Calculated properties

According to r²SCAN+D3(BJ), a two-dimensional crystal of ordered In0.75Ga0.25Se in Pm, No. 6 (1-layer slab) (remark: doubtful) has an ionization potential (IP) of 6.31 eV.

According to WC, Ru2CoCuAl2(100) in Cmmm, No. 65 (film thickness 8.2 Å) has an electron work function of 4.57 eV.

At the LDA level, ordered PbSe0.5Te0.5(11-20) in R-3m, No. 166 (film thickness 4.4 Å) shows an electron affinity (EA) of 3.59 eV.

According to PBEsol, zirconium germanate(010) in Cmmm, No. 65 (film thickness 13.4 Å) has a mean NN distance of 1.932 Å, a film thickness (nucleus to nucleus) of 12.75 Å and a shortest interatomic distance of 1.851 Å.

According to PBEsol, the (110) surface of gamma-CuI in F-43m (18.9 Å film) has a mean NN distance of 2.560 Å, a film thickness (nucleus to nucleus) of 17.22 Å and a shortest interatomic distance of 2.519 Å.

According to WC, ordered Sr2AlTa0.5Nb0.5O6 in I4/mmm, No. 139 (remark: doubtful: it includes the strain energy of another functional's geometry) has a formation energy of -3.19 eV atom⁻¹.

According to optB88-vdW, Co2Al5(100) in C2/m, No. 12 (film thickness 8.4 Å) has a computed band gap of 0.00 eV.

At the PBE level, ordered Al0.25Ga0.75N(010) in Cm, No. 8 (film thickness 8.0 Å) shows an electron affinity (EA) of 3.92 eV.